Crystal, Space group, System, Method, Remark, Result
initially bare Si-Co-Si-trilayer-terminated CoSi2(111) after adsorption of 8.2 N per nm², -, 1.10 nm² cell, RPBE//r²SCAN+rVV10, "a rebuilt layer, which a real surface needn't reach", work function 4.46 eV; change in work function from the unmodified surface -0.59 eV
Ir, #225, "isolated 3.11 nm thick (111) slab, 14 atomic layers, with 7.8 N atoms/nm² adsorbed in an ordered layer on the top face", PBEsol on rescaled r²SCAN geometries, this method missed its lab check on elements' work functions, work function (mean of the top and bottom faces) 5.90 eV
AlOs, #221, "isolated 0.21 nm thick (110) slab, 1 atomic layer", r2SCAN meta-GGA, "this method missed its lab check on elements' work functions; the relaxation wasn't fully converged; magnetic here, unlike the bulk, perhaps spuriously", work function 4.94 eV
TiAl, P4/mmm, "free-standing 3.01 nm thick (111) film, indices of the four-atom cell, 13 atomic layers", PBEsol on rescaled r²SCAN geometries, this method missed its lab check on elements' work functions, work function 4.39 eV
PdSi, Pnma, "free-standing 0.52 nm thick (010) film, 3 atomic layers", r2SCAN meta-GGA, this method missed its lab check on elements' work functions, work function 4.61 eV
initially clean Ag(111) after adsorption of 1.2 F atoms per nm², -, 0.86 nm² cell, RPBE//r²SCAN+rVV10, r2SCAN+rVV10 missed its lab check on level shifts, work function 4.60 eV; change in work function from the unmodified surface 0.34 eV
TaAs, #109, "isolated 1.17 nm thick (001) slab, 8 atomic layers, unlike faces with the top one Ta-terminated, with 8.4 N atoms/nm² adsorbed in an ordered layer on the top face", PBEsol on rescaled r²SCAN geometries, this method missed its lab check on elements' work functions, work function (mean of the top and bottom faces) 5.94 eV
an adlayer of HfCp on Hf/N-terminated HfN(100), -, 1.54 nm² cell, rev-vdW-DF2, lies above a mixture of thinner and denser layers in rev-vdW-DF2, work function (1.3 per nm²) 3.11 eV; mean Bader charge per adsorbate (1.3 per nm²) 0.17 e; work function (1.9 per nm²) 3.17 eV; mean Bader charge per adsorbate (1.9 per nm²) 0.17 e; work function (3.2 per nm²) 3.10 eV; mean Bader charge per adsorbate (3.2 per nm²) 0.12 e
initially clean Ta(110) after adsorption of 1.1 O atoms per nm², -, 0.92 nm² cell, RPBE//r²SCAN+rVV10, r2SCAN+rVV10 missed its lab check on level shifts, work function 4.50 eV; change in work function from the unmodified surface -0.13 eV
an adlayer of atomic Al on Al/Cu-terminated η2-CuAl(001) (axes b < c < a), -, 1.23 nm² cell, rev-vdW-DF2, the surface itself rearranges, work function (16.2 per nm²) 4.21 eV; mean Bader charge per adsorbate (16.2 per nm²) 0.15 e
adlayer of N(CH3)2 on aluminum-terminated ZrAl3(110) with the D0₂₃ structure, -, 1.47 nm² cell, rev-vdW-DF2, -, work function (4.8 per nm²) 3.44 eV; mean Bader charge per adsorbate (4.8 per nm²) -0.87 e; work function (5.4 per nm²) 3.32 eV; work function (6.1 per nm²) 3.19 eV; mean Bader charge per adsorbate (6.1 per nm²) -0.90 e
adlayer of dmap on Al-terminated Ni2Al3(10-11), -, "1.93 nm² cell, dmap: 1-dimethylamino-2-propoxide", rev-vdW-DF2, -, work function (0.5 per nm²) 3.18 eV; mean Bader charge per adsorbate (0.5 per nm²) -1.05 e; work function (1.0 per nm²) 2.64 eV; mean Bader charge per adsorbate (1.0 per nm²) -1.07 e; work function (1.6 per nm²) 2.25 eV; mean Bader charge per adsorbate (1.6 per nm²) -1.08 e
Re, #194, "freestanding nanowire (growth direction [0001], diameter 1.25 nm), 37 atoms per repeat", r2SCAN meta-GGA, this method missed its lab check on elements' work functions, work function 4.57 eV
initially clean Mo(100) after adsorption of 10.1 H atoms per nm², -, 0.79 nm² cell, rev-vdW-DF2//r²SCAN+rVV10, r2SCAN+rVV10 missed its lab check on level shifts; r2SCAN+rVV10's magnetism here may be an artefact, work function 5.02 eV; change in work function from the unmodified surface 0.66 eV
initially clean Nb(110) after adsorption of 9.8 F atoms per nm², -, 0.92 nm² cell, r²SCAN+rVV10, this method missed its lab check on level shifts, work function 4.65 eV; change in work function from the unmodified surface -0.04 eV
Ti, #194, "isolated 2.32 nm thick (0001) slab, 10 atomic layers", r2SCAN meta-GGA, "this method missed its lab check on elements' work functions; magnetic here, unlike the bulk, perhaps spuriously", work function 3.99 eV
adlayer of dmap on Ni/Si-terminated NiSi(010) (axes b < a < c), -, "1.73 nm² cell, dmap: 1-dimethylamino-2-propoxide", rev-vdW-DF2, -, work function (2.3 per nm²) 2.88 eV; mean Bader charge per adsorbate (2.3 per nm²) -0.88 e; work function (2.9 per nm²) 2.84 eV; mean Bader charge per adsorbate (2.9 per nm²) -0.86 e; work function (3.5 per nm²) 3.22 eV; mean Bader charge per adsorbate (3.5 per nm²) -0.84 e
initially bare NbN(100) with 7.7 × 10¹⁴ N cm⁻² replaced by O, -, 0.78 nm² cell, RPBE//r²SCAN+rVV10, "a rebuilt layer, which a real surface needn't reach", work function 3.41 eV; change in work function from the unmodified surface 0.41 eV
TaN, #225, "isolated 0.22 nm thick (100) slab, 1 atomic layer", RPBE on rescaled r²SCAN geometries, this method missed its lab check on elements' work functions, work function 4.04 eV
HfAl3, #139, "freestanding nanowire (growth direction [100], diameter 1.49 nm), D022 structure, 40 atoms per repeat, as Al30Hf10", PBEsol on rescaled r²SCAN geometries, this method missed its lab check on elements' work functions; partly reconstructed from the ideal cut, work function 3.91 eV
an adlayer of vtms on Al/Cu-terminated θ-CuAl2(101), -, "1.88 nm² cell, vtms: vinyltrimethylsilane, SiC5H12", rev-vdW-DF2, "the surface itself rearranges; a forced packing, past saturation", work function (3.7 per nm²) 4.00 eV; mean Bader charge per adsorbate (3.7 per nm²) -1.07 e; work function (4.3 per nm²) 4.03 eV; mean Bader charge per adsorbate (4.3 per nm²) -1.03 e
AlNi, #221, "freestanding nanowire (growth direction [110], diameter 1.94 nm), 102 atoms per repeat, as Al51Ni51", r2SCAN meta-GGA, this method missed its lab check on elements' work functions, work function 4.48 eV
TiSi2, #70, "isolated 1.24 nm thick (111) slab, with a the shortest axis and c the longest, 20 atomic layers, both faces Si-terminated and cut 0.28 Å above the next Si layer, with 4.4 H atoms/nm² adsorbed in an ordered layer on the top face", PBEsol on rescaled r²SCAN geometries, this method missed its lab check on elements' work functions, work function (mean of the top and bottom faces) 4.77 eV
ScAl2, #227, "isolated 1.96 nm thick (111) slab, 17 atomic layers, both faces Al-terminated and cut 1.64 Å above the next Sc layer", PBEsol on rescaled r²SCAN geometries, this method missed its lab check on elements' work functions, work function 4.36 eV
Pt2Si, I4/mmm, "free-standing 0.77 nm diameter [001] nanowire, 18 atoms per repeat, as Pt12Si6", RPBE on rescaled r²SCAN geometries, "this method missed its lab check on elements' work functions; run without spin, though it may be magnetic", work function 4.74 eV
"initially bare Ru(10-10), after adsorbing 2.2 I per nm²", -, 0.92 nm² cell, r²SCAN+rVV10, r2SCAN+rVV10's magnetism here may be an artefact; this method missed its lab check on level shifts, work function 4.82 eV; change in work function from the unmodified surface -0.04 eV
Al3Os2, #139, "isolated 0.36 nm thick (101) slab, 6 atomic layers, both faces Al-terminated and cut 0.59 Å above the next Al layer", RPBE on rescaled r²SCAN geometries, this method missed its lab check on elements' work functions, work function 3.55 eV
OsSi, #221, "isolated 3.09 nm thick (100) slab, 21 atomic layers, both faces Si-terminated", PBEsol on rescaled r²SCAN geometries, this method missed its lab check on elements' work functions, work function 5.27 eV
Al2Au, #225, "freestanding nanowire (growth direction [100], diameter 0.59 nm), 9 atoms per repeat, as Al6Au3", RPBE on rescaled r²SCAN geometries, "this method missed its lab check on elements' work functions; partly reconstructed from the ideal cut; run without spin, though it may be magnetic", work function 3.93 eV
CH3C adlayer on the Al/Ru-terminated RuAl(110) surface, -, 1.01 nm² cell, rev-vdW-DF2, -, work function (8.9 per nm²) 3.31 eV; mean Bader charge per adsorbate (8.9 per nm²) -0.71 e; work function (9.9 per nm²) 3.38 eV; mean Bader charge per adsorbate (9.9 per nm²) -0.78 e
initially clean Rh(111) after adsorption of 5.4 Br atoms per nm², -, 0.75 nm² cell, r²SCAN+rVV10, r2SCAN+rVV10's magnetism here may be an artefact; this method missed its lab check on level shifts, work function 4.83 eV; change in work function from the unmodified surface -0.42 eV
PtSi, #62, "freestanding nanowire (growth direction [100], diameter 1.17 nm), 40 atoms per repeat, as Pt20Si20", RPBE on rescaled r²SCAN geometries, this method missed its lab check on elements' work functions; partly reconstructed from the ideal cut, work function 4.60 eV